| Formula | Theory | Remark | Result |
|---|---|---|---|
| interface between W₃Sr and Al₂O₃ | r2SCAN meta-GGA | a learned potential made the glass; this method failed a lab check: effective work function on HfO₂ | effective workfunction Φ_eff 3.411 eV |
| film of TiN(100) on HfS₃(001) | r²SCAN+rVV10 | - | shortest distance across the interface 2.65 Å; potential step due to the interface dipole -2.39 eV |